## CaRuRhC2 (space group I-4m2), (100) surface, 14.8 Å film
DFT (LDA) results
DOS near E_F (about ±0.2 eV): 0.383 states/eV per atom

## Ti₅Te₄ (space group I4/m, no. 87)
DFT (LDA) results
DOS near E_F (about ±0.2 eV): 0.789 states/eV per atom

## Mg₃Hf₂ (11-20) surface (space group R-3m, no. 166), 7.9 Å slab
hybrid DFT (HSE06) results
remark: doubtful
DOS near E_F (about ±0.2 eV): 0.678 states/eV per atom

## Pd₅Ni (101) surface (space group P4/mmm, no. 123), 5.3 Å slab
PBEsol+SOC results
DOS near E_F (about ±0.2 eV): 1.953 states/eV per atom
maximum site-projected spin moment: 0.954 μB
maximum magnitude of the site-projected orbital moment: 0.093 μB

## Heusler TiNi₂Sn (110) surface, 4.3 Å slab
N12 results
DOS near E_F (about ±0.2 eV): 1.171 states/eV per atom

## TiNiCuAl (space group F-43m, no. 216)
hybrid DFT (HSE06) results
DOS near E_F (about ±0.2 eV): 0.323 states/eV per atom
Fermi-surface average of v_F: 4.347 10⁵ m/s

## Sc₃Zr (0001) surface (space group P6₃/mmc, no. 194), 10.1 Å slab
TM results
DOS near E_F (about ±0.2 eV): 2.119 states/eV per atom

## VCo₂Si₃ (11-20) surface (space group R3m, no. 160), 7.5 Å slab
HISS results
DOS near E_F (about ±0.2 eV): 0.314 states/eV per atom

## SrAu2Ag2 (space group I4/mmm), (100) surface, 6.2 Å film
hybrid DFT (HSE06) results
remark: doubtful
DOS near E_F (about ±0.2 eV): 0.314 states/eV per atom

## Y5Bi4S (space group I4/m), (001) surface, 9.2 Å film
DFT (r2SCAN) results
DOS near E_F (about ±0.2 eV): 0.274 states/eV per atom

## TiAlN (100) surface (space group I-4m2, no. 119), 4.2 Å slab
HSEsol results
DOS near E_F (about ±0.2 eV): 0.486 states/eV per atom

## CrPdAs (space group Pnma), (010) surface, 3.8 Å film
r2SCAN+rVV10 results
DOS near E_F (about ±0.2 eV): 0.540 states/eV per atom
electron spin polarization in an energy window around E_F: 21.85 %
maximum site-projected spin moment: 3.666 μB

## NbTi₂C₃ (10-10) surface (space group P-3m1, no. 164), 13.3 Å slab
hybrid DFT (HSE06) results
DOS near E_F (about ±0.2 eV): 0.137 states/eV per atom

## MgScCu2Ga2 (space group P-3m1), (11-20) surface, 8.5 Å film
HISS+SOC results
DOS near E_F (about ±0.2 eV): 0.350 states/eV per atom

## Hf₅Pd₃ (space group P4/mmm, no. 123)
MVS results
DOS near E_F (about ±0.2 eV): 0.713 states/eV per atom

## BaAuAgGe₂ (space group I-4m2, no. 119)
DFT (PBEsol) results
DOS near E_F (about ±0.2 eV): 0.355 states/eV per atom
modulus of rigidity (Hill average): 35.64 GPa
Young's modulus (Voigt–Reuss–Hill average): 91.81 GPa
C11: 126.5 GPa
C12: 31.16 GPa
C13: 55.75 GPa

## SrZn₃ (space group R-3m, no. 166)
DFT (LDA) results
DOS near E_F (about ±0.2 eV): 0.497 states/eV per atom
Fermi-surface average of v_F: 6.589 10⁵ m/s

## HfTiNbN₃ (11-20) surface (space group P3m1, no. 156), 4.6 Å slab
DFT (r2SCAN) results
DOS near E_F (about ±0.2 eV): 0.549 states/eV per atom

## TiNiAs (001) surface (space group Pnma, no. 62), 10.6 Å slab
MS1 results
DOS near E_F (about ±0.2 eV): 0.894 states/eV per atom

## LaRuGe (100) surface (space group P4/nmm, no. 129), 8.6 Å slab
r2SCAN+SOC results
DOS near E_F (about ±0.2 eV): 0.560 states/eV per atom

## Au3InSb2 (space group I4/mmm), (100) surface, 4.0 Å film
DFT (r2SCAN) results
remark: doubtful
DOS near E_F (about ±0.2 eV): 0.490 states/eV per atom

## OsO₂Cl₂ (space group I4/mmm, no. 139), two-dimensional structure, layer count 1
rMS-RPBEl results
remark: doubtful
DOS near E_F (about ±0.2 eV): 0.992 states/eV per atom
maximum site-projected spin moment: 0.016 μB

## Pd₂In₃ (100) surface (space group P4/mbm, no. 127), 7.3 Å slab
hybrid DFT (HSE06) results
DOS near E_F (about ±0.2 eV): 0.427 states/eV per atom

## Zr₂GaC (11-20) surface (space group R3m, no. 160), 4.9 Å slab
HISS results
DOS near E_F (about ±0.2 eV): 0.459 states/eV per atom

## LaYP₂ (11-20) surface (space group R-3m, no. 166), 10.2 Å slab
DFT (PBEsol) results
DOS near E_F (about ±0.2 eV): 0.346 states/eV per atom

## Ta₈Sn (100) surface (space group I4/mmm, no. 139), 9.8 Å slab
DFT (PBEsol) results
DOS near E_F (about ±0.2 eV): 1.122 states/eV per atom

## ScIrGa2 (space group Cmcm), (110) surface, 7.7 Å film
hybrid DFT (HSE06) results
DOS near E_F (about ±0.2 eV): 0.481 states/eV per atom

## Mg₂Ga₂Al₃ (010) surface (space group C2/m, no. 12), 10.1 Å slab
hybrid DFT (HSE06) results
remark: doubtful
DOS near E_F (about ±0.2 eV): 0.331 states/eV per atom

## VPd₃ (0001) surface (space group P6₃/mmc, no. 194), 6.6 Å slab
HISS results
remark: doubtful: the cells may be in different spin or electronic states, so their differences needn't come from the stated change
DOS near E_F (about ±0.2 eV): 0.418 states/eV per atom
electron spin polarization in an energy window around E_F: 25.43 %
maximum site-projected spin moment: 2.576 μB

## Sr₈Ag (001) surface (space group I4/mmm, no. 139), 4.4 Å slab
HISS results
remark: doubtful
DOS near E_F (about ±0.2 eV): 1.005 states/eV per atom

## TaMoSi2C4 (space group P3m1), (11-20) surface, 7.8 Å film
rev-vdW-DF2 results
DOS near E_F (about ±0.2 eV): 0.329 states/eV per atom

## BaMgAg (100) surface (space group I4/mmm, no. 139), 9.4 Å slab
DFT (LDA) results
remark: doubtful
DOS near E_F (about ±0.2 eV): 0.663 states/eV per atom